Task: estimate the r2SCAN+rVV10 result for a Zn atom (in C2H5Zn; bonded to C, and to 3 N and Si of the surface) of reacted ZnEt2 (split into C2H5Zn (on N and Si) and C2H5 (on Si)) on clean β-Si$_3$N$_4$(0001) surface (coverage 0.67 × 10¹⁴ cm⁻²) (remark: the surface is metastable, as it has a lower form; other products may be lower).
Answer: bond length Zn-C 2.38 Å, shortest bond length Zn-N (to the surface) 1.95 Å, longest bond length Zn-N (to the surface) 2.27 Å, bond length Zn-Si (to the surface) 2.53 Å and height above the adsorbate-free surface's top heavy atom 0.4 Å

Q: What does r²SCAN give for an O atom (bonded to 3 In and 1 Ga; 3.99 Å from the defect) at interstitial H (charge -1; as a hydroxyl; nearest metals Zn at 2.4 Å, Ga at 2.9 Å, In at 2.9 Å, In at 2.9 Å and In at 3.0 Å) in amorphous In-Ga-Zn oxide (In:Ga:Zn = 2:1:1) (remark: not checked against measurements; a learned potential made the glass; it may ionize in a larger cell; metals trap two of the electrons, and in HSE06 such forms are almost never as stable as charge +1; without the cell's charged background, about 0.2 eV higher per unit of positive charge; with the core hole its sign may differ)?
A: The initial-state O 1s binding-energy shift (relative to its element's mean in the defect-free film) is 0.39 eV and the initial-state O 1s binding-energy shift (relative to the same atom without the defect) is 0.30 eV.

Q: What does transition-state theory on optB88-vdW//r2SCAN+rVV10 give for MoO2Cl2 adsorbed on a full inhibitor layer of ethanol (bound by EtOH → C2H5O* + H*; 5.1 per nm²) on bare C54-TiSi2(001) (1.57 nm² cell, gas at 10 Pa) (remark: not checked against measurements; it binds more strongly between the inhibitors; rates may be too high at low temperature; the slab has a lower form; with estimated vibrations)?
A: The log10 of the equilibrium fractional coverage by the intact molecule, ignoring reactions (400 °C) is -8.3.

Task: estimate the HSE06-D3(BJ) on r2SCAN+rVV10 geometries result for an antiparallel bilayer of CdI2-type CaCl2 on InSe in AbbA CbA stacking (stacking written from the bottom layer up, anion sites capitalized, lattice mismatch fully accommodated by strain) (remark: not checked against measurements; sensitive to the layer spacing, which this method didn't relax).
Answer: energy relative to AbbA BaC stacking 3.50 meV per unit cell

Q: What does r2SCAN+rVV10 give for an unsupported MgO(110) film (NaCl structure, Fm-3m, 3 cation layers) (clean slab) (remark: not checked against measurements)?
A: The spacing between cation layers 1 and 2 (counted from the surface, mean of both faces) is 1.383 Å.

Q: What does r2SCAN+rVV10 give for one N2 molecule in a-SiCN:H with 21 at.% H (modeled as Si$_{46}$N$_{32}$C$_{26}$H$_{28}$) (diffusion bottleneck in a single cell, its center 1.21 Å from the closest atom of the guest-free glass, closest contact d(N–H) = 1.93 Å) (remark: the glass is a bond-switching model; for the intact gas, which may also react with the glass; the gas only turns or shifts at the saddle; the gas is partly an ion, which semilocal DFT favours)?
A: The length of the hop over the barrier is 0.6 Å, the largest net move of an atom of the glass in the hop over the barrier is 3.3 Å, the barrier of that single hop from its shallower side (at coarser settings) is 0.70 eV and the barrier of that single hop from its deeper side (at coarser settings) is 1.32 eV.

Task: estimate the r2SCAN on HSE06 geometries result for the Si–vacancy complex (Si$_\text{Ga}$–V$_\text{Ga}$) in wurtzite GaN [No. 186] (charge +1, spin 3/2, about C1 symmetry, nucleus: Si with 4 N at 1.71 to 1.81 Å, part of the defect, 5.15 Å from the atom with the most spin) (remark: a state with opposed spins is lower; the ground state is unsure).
Answer: net spin on the atom (in its Voronoi cell) 0.000 electrons

Task: estimate the r²SCAN result for an O atom (bonded to 1 In, 2 Ga and 1 Zn at 1.89 to 2.21 Å) in amorphous In-Ga-Zn oxide (In:Ga:Zn = 2:2:1) (defect-free, quenched sample 5) (remark: such values missed their lab check; a learned potential made the glass; the sign means little, as η is near 1).
Answer: quadrupole coupling C_Q of ¹⁷O -1.34 MHz and field-gradient asymmetry η 0.96

Q: What does LAK on r2SCAN geometries give for an O atom (bonded to 3 Ga; 3.00 Å from the defect) at interstitial H (charge -1; as a hydroxyl; nearest metals Ga at 2.4 Å, Ga at 2.6 Å, Ga at 2.6 Å, Ga at 2.8 Å and Zn at 2.8 Å) in amorphous Ga-Zn oxide (Ga:Zn = 5:1) (remark: such values missed their lab check; a learned potential made the glass; it may ionize in a larger cell; metals trap two of the electrons, and in HSE06 such forms are almost never as stable as charge +1; includes a lasting rearrangement of the glass)?
A: The quadrupole coupling C_Q of ¹⁷O is 4.66 MHz.

Q: What does PBE0-D3(BJ) on r2SCAN+rVV10 geometries give for the reaction Si-CH3 + HBr → Si-Br + CH4 of one molecule with one Si-CH3 bond in a-SiCN:H with 39 at.% H (modeled as Si$_{36}$N$_{22}$C$_{28}$H$_{54}$) (for cleavage of one typical 1.87 Å bond between the attacked Si center with 1 H and 3 C ligands and a leaving C connected to 3 H and 1 Si at 105, 113 and 114 degrees to that bond) (remark: not checked against measurements; the glass is a bond-switching model)?
A: The energy of the molecule beside the bond before it reacts (relative to the free gas and the empty glass) is -0.22 eV.

Q: What does optB88-vdW//rev-vdW-DF2 give for the reaction Zr(N(CH3)2)(Cp)* → Zr(N(CH3)2)* + (Cp)* on Si-terminated ZrSi2(021) (axes c < a < b) (remark: the same calculation in rev-vdW-DF2 missed its lab check; the barrier may be too low, as DFT didn't follow the whole path; a much lower path may exist)?
A: The activation barrier from the adsorbed reactant is 1.76 eV.

Q: What does DD-PBE0 on HSE06 geometries give for Mg on Si's site next to a vacancy of O in alpha-quartz SiO2 [P3221] (charge +1, spin 1/2, about C1 symmetry) (remark: HSE06, which gave the structure, may spread the hole too far)?
A: The net spin on all the Mg atoms is 0.00 electrons, the net spin on all the O atoms is 1.01 electrons and the net spin on all the Si atoms is -0.01 electrons.